DFT results

[PBE] HfSiO4 [Cmmm]: theoretical band gap = 1.77 eV; vs experiment: HfSiO4 (amorphous): band gap = 6.0 eV
[r²SCAN] TaSTe, two-dimensional crystal, bilayer, 0° twist, S atop Ta: theoretical band gap = 0.00 eV
[HSE06] SnPbSSe [P3m1], 1 + 1 superlattice (remark: doubtful: so small a gap may close between the k-points): theoretical band gap = 0.08 eV
[r²SCAN] Ni2AgSn [Fm-3m]: theoretical band gap = 0.00 eV
[HSE06@PBE] MgZnSSe [Pm], 2 + 2 superlattice: theoretical band gap = 2.93 eV
[PBEsol] orthorhombic AgAlSeS [I2_12_12_1], 1/1 SL: theoretical band gap = 1.48 eV
[HSE06@PBE] trigonal AlGaN2 [P3m1], 1/1 SL: theoretical band gap = 4.20 eV
[PBE+D3(BJ)] trigonal Zn2PBr [P3m1]: theoretical band gap = 0.00 eV
[r²SCAN] orthorhombic Ti2Zr2SiGe [Amm2], 1/1 SL: theoretical band gap = 0.00 eV
[PBE0@PBE] anatase HfO2 [I41/amd]: theoretical band gap = 6.99 eV; vs experiment: HfO2 (amorphous): band gap = 5.7 eV (electron energy loss spectroscopy)
[PBE+D3(BJ)] PtPdTe2SeS [Pm], 1 + 1 superlattice: theoretical band gap = 0.00 eV
[HSE06@PBE] molybdenum(IV) selenide, two-dimensional crystal, bilayer, 0° twist, Se atop Mo: theoretical band gap = 1.59 eV
[PBE0@PBE] Ge2Sb2S5, two-dimensional crystal, bilayer, 0° twist, S atop Sb: theoretical band gap = 1.37 eV
[RPBE] Cs2V2I3Br3 [P-6m2], 1 + 1 superlattice: theoretical band gap = 0.72 eV
[HSE06@PBE] stannic selenide, two-dimensional crystal, bilayer, 0° twist, Se atop Sn: theoretical band gap = 1.05 eV
[LDA (VWN)] tungsten(IV) sulfide, two-dimensional crystal: theoretical band gap = 1.82 eV
[PBE0] monoclinic Sn2Ge2SSe2Te [Pm], 2/2 SL: theoretical band gap = 1.45 eV
[LDA] MgAgAs-type TiPtGe: theoretical band gap = 0.87 eV
[r²SCAN] Ba2Ag2BiAs [P-6m2], 1 + 1 superlattice: theoretical band gap = 0.00 eV
[PBEsol] tetragonal SrPd2Ge2 [I4/mmm]: theoretical band gap = 0.00 eV; vs experiment: band gap = 0 eV (ThCr2Si2 type, a metal, no gap)
[LDA] wurtzite HgSe [P63mc]: theoretical band gap = 0.00 eV; vs experiment: HgSe (F-43m): band gap = 0.0 eV (zero-gap material)
[LDA] tungsten(IV) telluride, two-dimensional crystal, bilayer, one layer rotated by 180°, Te directly above W: theoretical band gap = 1.01 eV
[HSE06@PBE] ReO3-type tungstia: theoretical band gap = 2.17 eV; vs experiment: WO3 (phase not stated): band gap = 2.8 eV (orthorhombic)
[PBEsol0] tetragonal NaMgAs [P4/nmm]: theoretical band gap = 2.41 eV